1. V_O+2H near the interface of a-SiO₂ on a-InGaZnO₄ (model 2), at a depth of 0.5 Å in amorphous InGaZnO₄ from interface 1: HISS (remark: one site in one model; the glass itself may hold the carrier; the passivant doesn't stay bonded at the defect; a nearby site is lower; a lower state of another sort isn't counted; includes a wider rearrangement of the stack; an unsure charge correction; the same calculation in HSE06 missed its lab check) E_t − E_v (+4/+2), a-InGaZnO₄ 2.71 eV